r2SCAN with HSE06 band edges gives the interface between Bi and GaP(100) (remark: this method failed a lab check: a barrier's change between two contacts on one III–V crystal; this method failed a lab check: a barrier's change between two nitrides or other such compounds on Si or Ge) an E_c − E_F at the interface of 1.15 eV and an E_F − E_v at the interface of 1.08 eV.

r2SCAN+rVV10 with HSE06 band edges gives LaZn(110) [Pm-3m] on a Lu2Si2O7(110) [C2/m] substrate (remark: this method failed a lab check: a barrier's change between two metals on one substrate) an E_c − E_F at the interface of 1.55 eV and an E_F − E_v at the interface of 5.18 eV.

r2SCAN+rVV10 with HSE06 band edges gives Cu(100) [Fm-3m] on a Ba2ZnO3(001) [C2/c] substrate (remark: this method failed a lab check: a barrier's change between two metals on one substrate) an E_c − E_F at the interface of 1.63 eV and an E_F − E_v at the interface of 2.84 eV.

r2SCAN+rVV10 with HSE06 band edges predicts that Al(100) [Fm-3m] on a NdCuS2(011) [P2_1/c] substrate (remark: this method failed a lab check: a barrier's change between two metals on one substrate; 4f levels left out) has an E_c − E_F at the interface of 0.608 eV and an E_F − E_v at the interface of 1.46 eV.

r2SCAN+rVV10 with HSE06 band edges gives TiN(100) [Fm-3m] on a MgTe2O5(010) [Pbcn] substrate (remark: this method failed a lab check: a barrier's change between two metals on one substrate) an E_c − E_F at the interface of 1.59 eV and an E_F − E_v at the interface of 1.69 eV.

r2SCAN+rVV10 with HSE06 band edges gives MnIr(112) [P4/mmm] on a CdTe(110) [F-43m] substrate (remark: this method failed a lab check: a barrier's change between two metals on one substrate) an E_c − E_F at the interface of 0.0681 eV and an E_F − E_v at the interface of 1.22 eV.

r2SCAN+rVV10 with HSE06 band edges gives Ag(111) [Fm-3m] on a BiCuS2(001) [Pnma] substrate, coincidence cell 3 (remark: this method failed a lab check: a barrier's change between two metals on one substrate) an E_c − E_F at the interface of -0.206 eV and an E_F − E_v at the interface of 1.41 eV.

r2SCAN with HSE06 band edges predicts that the interface between In and CdS(10-10) (remark: this method failed a lab check: a barrier's change between two contacts on one III–V crystal; this method failed a lab check: a barrier's change between two nitrides or other such compounds on Si or Ge) has an E_c − E_F at the interface of 0.0512 eV and an E_F − E_v at the interface of 2.11 eV.

r2SCAN+rVV10 with HSE06 band edges gives YSb(100) [Fm-3m] on an InGaP2(100) [P-4m2] [zincblende (110)] substrate (remark: this method failed a lab check: a barrier's change between two metals on one substrate) an E_c − E_F at the interface of 1.02 eV and an E_F − E_v at the interface of 0.762 eV.

r2SCAN with HSE06 band edges gives Sc3Si5 on GaP(001) (remark: this method failed a lab check: a barrier's change between two contacts on one III–V crystal; this method failed a lab check: a barrier's change between two nitrides or other such compounds on Si or Ge) an E_c − E_F at the interface of 0.946 eV and an E_F − E_v at the interface of 1.29 eV.

r2SCAN+rVV10 with HSE06 band edges gives Im-3m Ta(110) on Ia-3 Dy2O3(110) (remark: this method failed a lab check: a barrier's change between two metals on one substrate; 4f levels left out) an E_c − E_F at the interface of 1.16 eV and an E_F − E_v at the interface of 4.34 eV.

r2SCAN with HSE06 band edges predicts that the interface between NiGe and CdZnTe2(110) (remark: this method failed a lab check: a barrier's change between two contacts on one III–V crystal; this method failed a lab check: a barrier's change between two nitrides or other such compounds on Si or Ge) has an E_c − E_F at the interface of 0.647 eV and an E_F − E_v at the interface of 0.829 eV.